## (101̄0)-oriented ordered Sc₀.₅Ga₀.₅N surface [R3̄m], 3.6 Å thick film
DFT-PBE results
electron affinity: 3.60 eV